Simulation summary

- NaCaTaSeS₃ in Pnma: r2SCAN+rVV10 ΔH_f -1.50 eV per atom
- PdIBr in Pmn2₁: HSE06+D3 calculated E_g^dir 2.09 eV, ρ 5.86 g/cm³, decomposition energy (negative if stable) 30 meV atom⁻¹